First-principles data

formula & space group & case & theory & remark & result \\
\hline
α-quartz SiO$_2$ & P3$_2$21 & carbon replacing oxygen paired with carbon replacing oxygen (CO–CO), charge -1, spin 1/2, about C1 symmetry, nucleus: C with 1 C at 1.48 Å and 2 Si at 1.80 to 1.81 Å, part of the defect and with the most spin & DD-PBE0 on HSE06 geometries & - & A$_{iso}$(¹³C) 29.8 MHz; ¹³C anisotropic hyperfine parameter b (A∥ = a + 2b) 35.0 MHz; ∫(ρ↑ − ρ↓) dV over the atom's Voronoi cell 0.391 electrons \\
an O vacancy in amorphous Ga-Zn oxide (Ga:Zn = 1:5) & - & 150-atom sample no. 5 & HSE06 (relaxed in HSE06) & a learned potential made the glass; not checked against measurements; the RPA puts such levels lower in energy & depth of the thermodynamic transition level ε(+2/0) below the CBM, using the most stable site for each charge 0.13 eV \\